Simulation summary

Task: estimate the r²SCAN result for a substitutional In impurity at the Sn site in Sn2SrSe3 (C2/m) (1 in 10).
Answer: lattice constant a 7.474 Å, lattice constant b 13.01 Å, lattice constant c 4.336 Å, mean distance from the doped site to its 6 nearest neighbours 3.067 Å and change in volume per atom -0.343 %

Q: What does HSE06 give for ordered CdTe0.25S0.5Se0.25 (Cm)?
A: The calculated band gap is 1.3 eV.

Task: estimate the r²SCAN result for a Rb2Te5(110) slab (C2/m) (6.7 Å film).
Answer: calculated band gap 1.4 eV

Q: What does r²SCAN give for a (010)-oriented film of AgW5 (about 14 Å thick ({100} on the underlying cubic axes), with Ta for the outermost W)?
A: The work function is 4.4 eV.

Q: What does r²SCAN give for a neutral Ge vacancy (3-fold site) in Zr3Ni2Ge4 (C2/m) (27-atom cell)?
A: The density of states within about 0.4 eV of the Fermi level is 0.504 states/eV per atom.

Q: What does r²SCAN give for a neutral Ta vacancy (next to 3 Hf, 4 Si and 8 Ta) in HfTa3Si2 (Fmm2) (36-atom cell)?
A: The density of states within about 0.4 eV of the Fermi level is 0.508 states/eV per atom.

Task: estimate the r²SCAN result for a (10-10)-oriented film of SnTi6Sb2 (about 12 Å thick (on the ordered crystal's own axes), with Hf for the outermost Ti) (remark: doubtful: the cells may be in different spin or electronic states, so their differences needn't come from the stated change).
Answer: work function 3.7 eV

Task: estimate the HSE06 result for a neutral Mn vacancy in Al8Mn4Ca (I4/mmm) (26-atom cell).
Answer: density of states within about 0.4 eV of the Fermi level 0.357 states/eV per atom, spin polarisation near the Fermi level -30.68 %, net spin moment of the cell 20.54 μB and largest spin moment on one atom 3.392 μB

Task: estimate the BEEF-vdW result for a neutral Pt vacancy (site 3 of 4) in NiPt9Ta2 (P4/mmm) (24-atom cell, from the pure elements) (remark: doubtful: it includes the strain energy of another functional's geometry).
Answer: defect formation energy 1.6 eV

Q: What does r²SCAN give for ordered Cd0.2Hg0.8Se0.6Te0.4 (Imm2)?
A: The lattice constant a is 4.496 Å, the lattice constant b is 4.497 Å, the lattice constant c is 31.43 Å, the density is 7.353 g/cm³, the mean distance to the nearest neighbour is 2.717 Å and the shortest distance between two atoms is 2.679 Å.

Q: What does r²SCAN+SOC give for the (110) surface of Y3AgZn2 (P4/mmm) (10.0 Å film)?
A: The density of states within about 0.2 eV of the Fermi level is 0.881 states/eV per atom.

Q: What does HSE06 give for a CdMg2S2Se(100) slab (Cmc21) (18.5 Å film)?
A: The ionization potential is 6.8 eV.

Q: What does r²SCAN+rVV10 give for wurtzite-derived TiZnN2?
A: The calculated band gap is 2.7 eV.

Q: What does LDA give for an Au2PdMg8(001) slab (Immm) (12.5 Å film)?
A: The density of states within about 0.2 eV of the Fermi level is 0.376 states/eV per atom.

Q: What does r²SCAN+rVV10 give for an ordered In1.5Al0.5O3(11-20) slab (P-6m2) (6.8 Å film)?
A: The ionization potential is 6.2 eV.

Q: What does HSEsol give for SnZnCu2S4 (I-42m)?
A: The hole mass (harmonic mean over directions) is 0.377 m_e.

Q: What does SevenNet-l3i5 (machine-learned potential) give for Ir substituting for Ru in filled skutterudite LaRu4As12 (Im-3) (1 in 8)?
A: The substitution energy is -0.4 eV.

Task: estimate the r²SCAN result for Cu2VZrGe4 (P4mm).
Answer: lattice constant a 3.691 Å and lattice constant c 8.934 Å

Task: estimate the HSE06 result for a BeGeSb2(110) slab (I-42d) (8.2 Å film).
Answer: ionization potential 5.0 eV

Task: estimate the r²SCAN result for CoZr2Ge2 (C2/m).
Answer: shortest distance between two atoms 2.299 Å

Q: What does r²SCAN give for Cd3BeS4 (I-42m)?
A: The lattice constant a is 5.634 Å and the lattice constant c is 11.12 Å.

Task: estimate the r²SCANh result for Sn2CoCu4S7 (C2) (remark: not the ground state).
Answer: largest spin moment on one atom 2.443 μB

Task: estimate the PET-OMat-S (machine-learned potential) result for VCaRbCl6 (P312).
Answer: shear modulus (Hill average) 5.79 GPa, Young's modulus (Hill average) 15.33 GPa, elastic constant C11 29.48 GPa, elastic constant C12 16.44 GPa, elastic constant C13 8.99 GPa and elastic constant C33 14.53 GPa

Q: What does HSE06 give for a neutral Ru-on-Sr antisite in Ga4IrRu2Sr (R-3m) (32-atom cell)?
A: The density of states within about 0.4 eV of the Fermi level is 0.427 states/eV per atom.